DFT results

r2SCAN+rVV10 predicts that Mg-doped rutile TiO2 with 1 Mg replacing Ti and 1 O vacancy per 8 formula units (lowest-energy arrangement considered, (101) film with in-plane lattice parameters fixed to those of SnO2, SG P1, axes as in ideal rutile) (remark: not checked against measurements; for one orientation of the dopants) has a lattice constant a of 4.721 Å, a lattice constant b of 4.748 Å, a lattice constant c of 2.964 Å, a volume per formula unit of 33.14 Å³ and a largest deviation of a cell angle from 90° of 3.4 degrees.

r²SCAN predicts that wurtzite ZnO with Li on 8.33% of the cation sites and Ga on 8.33% of the cation sites (stress-free, one quasi-random Zn40Li4Ga4O48 cell) (remark: not checked against measurements) has a lattice constant a of 3.228 Å and a lattice constant c of 5.177 Å.